{"compound": "RbAgF6", "space_group": "R-3m", "method": "PET-MAD-S 1.6 (machine-learned potential)", "formation enthalpy [eV atom⁻¹]": -1.47}
{"compound": "lanthanum nickel copper silicide (La2NiCuSi4)", "space_group": "Amm2", "method": "r²SCAN", "formation enthalpy [eV atom⁻¹]": -0.75}
{"compound": "In2Ga2AsSb3", "space_group": "R-3m", "method": "SevenNet-0 (machine-learned potential)", "formation enthalpy [eV atom⁻¹]": -0.02}
{"compound": "indium bismuth telluride (InBiTe2)", "space_group": "C2/c", "method": "MACE-MPA-0 (machine-learned potential)", "formation enthalpy [eV atom⁻¹]": -0.08}
{"compound": "barium zirconium tin oxide (Ba2ZrSnO6)", "space_group": "P4/mmm", "method": "LDA", "remark": "doubtful: it includes the strain energy of another functional's geometry", "formation enthalpy [eV atom⁻¹]": -3.14}
{"compound": "potassium gallium hydride (K2GaH5)", "space_group": "P4/mmm", "method": "PET-OMat-S (machine-learned potential)", "formation enthalpy [eV atom⁻¹]": -0.12}
{"compound": "CdHg4SeTe4", "space_group": "Imm2", "method": "r²SCAN+rVV10", "formation enthalpy [eV atom⁻¹]": -0.25}
{"compound": "lanthanum chromium rhenium oxide (La3CrReO9)", "space_group": "P-1", "method": "PBE+U", "formation enthalpy [eV atom⁻¹]": -3.08}
{"compound": "WRh2Al intermetallic", "space_group": "P4/mmm", "method": "SCAN", "formation enthalpy [eV atom⁻¹]": -0.73}
{"compound": "Pb3Cd2S3Te2", "space_group": "R3m", "method": "HSE", "formation enthalpy [eV atom⁻¹]": -0.48}
{"compound": "HfZr2Se6", "space_group": "P-31c", "method": "LDA", "remark": "doubtful: it includes the strain energy of another functional's geometry", "formation enthalpy [eV atom⁻¹]": -1.39}
{"compound": "KHBr2", "space_group": "R-3m", "method": "BEEF-vdW", "formation enthalpy [eV atom⁻¹]": -1.11}